First-principles data

a-SiO2 (4.1 OH/nm²), reaction CF3C2H4SH → C3H4F3S* + H* (by S-H scission, opening one of the surface's Si-O bonds), slab cell with a surface area of 1.45 nm² | r²SCAN+rVV10 (remark: one patch of a glass that a learned potential made; the slab has a lower form) | Bader partial charge on the reacting Si atom in the transition-state structure: 3.26 e | Bader partial charge on the reacting O atom in the transition-state structure: -1.56 e | Bader partial charge on the reacting S atom in the transition-state structure: -0.56 e | Bader partial charge on the reacting H atom in the transition-state structure: 0.48 e